First-principles data

augelite (Al2PO7H3), n-type conduction by HSE06+SOC → thermoelectric power (TEP) at 300 K with doping of 1e+18 per cubic centimetre -400 uV/K, thermoelectric power (TEP) at 300 K with doping of 1e+19 per cubic centimetre -209 uV/K, thermoelectric power (TEP) at 300 K with doping of 1e+20 per cubic centimetre -67 uV/K
cubic BiPdLa [F-43m] by r²SCAN+rVV10 and r²SCAN → second-order elastic constant C11 142 GPa, second-order elastic constant C12 49.3 GPa, second-order elastic constant C44 30.9 GPa